First-principles data

At the DFT-r2SCAN level, ZnTa2O6 (Pbcn) shows a density of 8.50 g/cm³, an energy above competing phases of 21 meV/atom and a cohesive energy of 6.60 eV/atom.
At the DFT-r2SCAN level, hexagonal Cu3 H1 Rh1 (P6₃mc, #186) shows a density of 9.56 g/cm³, an energy above competing phases of 15 meV/atom, a cohesive energy of 3.89 eV/atom and a states at Fermi level of 0.40 per eV per atom.
According to DFT-r2SCAN, tetragonal Mg5 Mo6 O15 (I4̄m2, #119) has a density of 5.55 g/cm³, an energy above competing phases of 96 meV/atom and a cohesive energy of 5.58 eV/atom.
At the r²SCAN+D4 level, hexagonal Al2 Bi1 F3 O3 (P6₃cm, #185) shows a density of 5.47 g/cm³.